When tetragonal Ga2AlNP2 in I-4m2 (uniaxially strained by +3% along [001]) is calculated with r²SCAN, the mean transverse strain is -0.918 %.
When monoclinic Zr4AuIn in P2/m is calculated with GGA-PBEsol, the density of states within about 0.4 eV of the Fermi level is 0.908 states/eV per atom and the highest zone-centre vibration of the computed cell is 218.7 cm⁻¹.
When monoclinic ScMo5 in C2/m (6 GPa) is calculated with r2SCAN+D3(BJ), the volume is 15.6 Å³/atom.
We ran r²SCAN on monoclinic Zn4AsPN6 in Cm and found that its static dielectric constant is 10.6.
When hexagonal AlCu in P6/mmm (uniaxial strain ∥ [1-100]: +2.4%, transverse dimensions constant) is calculated with GGA-PBEsol, the density of states within about 0.2 eV of the Fermi level is 0.310 states/eV per atom and the uniaxial stress, positive in tension is 4.456 GPa.
We ran BEEF-vdW on orthorhombic TaMoPt2Al4 in Pmmm and found that its formation energy is -0.47 eV/atom.
We ran HSE on tetragonal In2GaAsSb2 in P-4m2 (2 GPa) and found that its calculated band gap is 0.41 eV.
We ran PET-MAD-S 1.6 (machine-learned potential) on orthorhombic Ti2RuAl5 in Cmmm and found that its bulk modulus is 121 GPa.
We ran GGA-PBEsol on rhombohedral Zr2VW in R-3m and found that its formation energy is 0.19 eV/atom.
When rhombohedral Sb4Al3PAs6 in R3m is calculated with GGA-PBEsol (remark: doubtful: it relaxed to a cell whose proportions differ from the given one's by over 8%), the density of states within about 0.4 eV of the Fermi level is 0.224 states/eV per atom.
In the lab, unstrained In2Ge2O7 (C2/m) shows a band gap of 4.43 eV. When thortveitite-type In2Ge2O7 (under biaxial strain of +1% in the (001) plane) is calculated with DFT-LDA, the calculated band gap is 1.91 eV.
When ZrPt2Ag in I4/mmm is calculated with BEEF-vdW, the density of states within about 0.2 eV of the Fermi level is 0.378 states/eV per atom, the mean Fermi velocity is 5.505 10⁵ m/s, the Drude plasma energy (mean over directions) is 4.572 eV, the Drude plasma energy (in the basal plane) is 4.216 eV, the Drude plasma energy (along c) is 5.211 eV and the resistivity times mean free path, ρλ (mean over directions) is 14.91 10⁻¹⁶ Ω m².